DFT results

According to HSE06 ΔSCF on r2SCAN geometries, F on O's site next to F on O's site in wurtzite BeO (P63mc) (charge 0, atom: Be with 1 F at 1.53 Å, 2 O at 1.63 to 1.68 Å and 1 Be at 2.16 Å, 1.4 Å from the defect) (remark: such values missed their lab check, which had only other elements) has a Be 1s core-level shift (CLS) referenced to the ideal bulk crystal of -0.88 eV.

According to HSE06 ΔSCF on r2SCAN geometries, Be on Si's site next to N on C's site in 4H-SiC (P63mc) (4H polytype, charge -1, on the Si site with 4 C at 1.89 to 1.90 Å and the C site with 4 Si at 1.88 to 1.90 Å, atom: Be with 3 C at 1.85 to 1.86 Å and 1 N at 2.09 Å, part of the defect) (remark: such values missed their lab check, which had only other elements) has a Be 1s core-level binding energy shift relative to substitutional Be on the Si site in charge state -2 of 1.10 eV.

According to HSE06 ΔSCF on r2SCAN geometries, an O(N)-Be(B) pair in boron nitride (BN) (F-43m, No. 216) (charge 0, atom: Be with 3 N at 1.63 Å and 1 O at 1.70 Å, part of the defect) (remark: such values missed their lab check, which had only other elements) has a Be 1s core-level binding energy shift relative to substitutional Be on the B site in charge state -1 of 1.60 eV.